First-principles data

Compound & System & Theory & Remark & Result \\
\hline
native copper oxide modeled as Cu2O(100) with 5.6 bridging OH nm⁻² & reaction Ta(NMe2)5 → Ta(NMe2)4* + NMe2* (with further changes of bonds; Ta(NMe2)5 = pentakis(dimethylamido)tantalum), 1.43 nm² cell & r2SCAN+rVV10 & the saddle may be that of another motion & q_Bader of the reacting Cu atom at the transition state 0.53 e; q_Bader of the reacting O atom at the transition state -1.25 e; q_Bader of the reacting Ta atom at the transition state 2.69 e; q_Bader of the reacting N atom at the transition state -1.12 e \\
isolated neutral Ne–Ir atom pair & lowest electronic state found, relative to the separate atoms & scalar-relativistic CCSD(T) & not checked against measurements; lacks spin-orbit coupling, which matters here & V(r = 1.8 Å) 2.643 eV; V(r = 2 Å) 1.370 eV; V(r = 2.4 Å) 0.454 eV; V(r = 2.6 Å) 0.253 eV; V(r = 2.8 Å) 0.134 eV \\
a Si vacancy near the interface of pseudomorphic Si0.5Ge0.5 on Si(001) & 7.7 Å into the Si0.5Ge0.5 from interface 1, at a site bonded to 2 Ge + 2 Si & HISS & one site in one model; the same calculation in HSE06 missed its lab check & effective correlation energy U_eff at charge state -1 0.42 eV \\
the gas-phase reaction Zr(NMe2)3(NEt2) → Zr(NHEt)(NMe2)3 + C2H4 & - & CCSD(T)//PBE0-D3(BJ) & not checked against measurements & ΔH^‡(298 K), single step 269.7 kJ/mol \\
4H-SiC & nitrogen-on-carbon substitution paired with an interstitial fluorine atom, 4H polytype, charge 0, on the C site with 4 Si at 1.89 Å, atom: F with 3 Si at 1.80 to 1.98 Å, 1 N at 2.21 Å and 4 C at 2.26 to 2.29 Å, part of the defect & DFT-r2SCAN & - & ground-state q_Bader(F) -0.98 e \\
substitutional Cl on the O site in amorphous In-Ga-O (In:Ga = 1:2) & at an O site originally bonded to Ga at 1.94 Å, Ga at 1.97 Å, In at 2.19 Å & HSE06 (relaxed in HSE06) & a learned potential made the glass; not checked against measurements; one site in one model & reaction energy for filling the oxygen vacancy with ½Cl2 (charge state 0 → +1, Fermi level at the CBM, negative if favorable) -2.37 eV; reaction energy for filling the oxygen vacancy with ½Cl2 (charge state +2 → +1, Fermi level at the CBM, negative if favorable) -1.69 eV \\
GaN & lithium-on-gallium substitution, charge 0, spin 1, about Cs symmetry, nucleus: Ga with 4 N at 1.92 to 1.94 Å, 1.94 Å from the atom with the most spin, mean of 3 alike & r2SCAN on HSE06 geometries & the isotropic part lacks core polarization; in a test radical the isotropic part was over 25% off the all-electron value & gallium-69 contact hyperfine constant -50.4 MHz; anisotropic part (A∥ − a_iso)/2 of the ⁶⁹Ga hyperfine interaction 0.81 MHz \\
Mg interstitial in a-Zr2Al2O7 & charge +2, mean over cells & PBEsol on r2SCAN geometries & not checked against measurements; a learned potential made the glass & migration barrier over 10 Å from the lowest-energy site 2.46 eV \\